According to PET-MAD-S 1.6 (machine-learned potential), a MgLu(11-20) slab (P-6m2, #187) (4.9 Å film) has a surface energy per unit area of 1.00 J/m².

According to RPBE, HfZrNb2O8 (I-42m) has a mean atomic volume of 11.4 Å3/atom.

According to HSE06@PBE, an ordered Ge0.25Si0.75(110) slab (Cmcm, #63) (19.0 Å film, hydrogen-capped) has an ionization potential (IP) of 4.90 eV.

At the PET-OMat-S (machine-learned potential) level, an IrPtCoAl3(110) slab (P4mm, #99) (4.1 Å film) shows a surface energy per unit area of 1.77 J/m².

At the DFT-PBE level, PtCoNi2Al4 (P4mm, #99) shows a DOS within ~0.4 eV of E_F of 0.443 states/eV per atom, a spin polarization near the Fermi level of 4.99 %, a max. atomic spin moment m_s of 0.509 μ_B and an enthalpy of mixing ΔH_mix from the P4/mmm end members PtNi3Al4 and PtCo3Al4 of -0.244 meV atom⁻¹.

At the LAK level, a 2D sheet of ordered Hf0.5Zr0.5SeS shows a calculated E_g of 0.95 eV.

At the DFT-PBE level, the (100) surface of RuSeTe (Pmn21) (5.9 Å film) shows a surface energy per unit area of 1.10 J/m².

According to DFT-PBE, the (111) surface of L12 Fe3Pt (Pm-3m) (8.6 Å film) has a surface energy per unit area of 1.90 J/m².